Simulation summary

1. Gd15YCu16O48 (R3, no. 146): hybrid DFT (HSE06) theoretical band gap 2.05 eV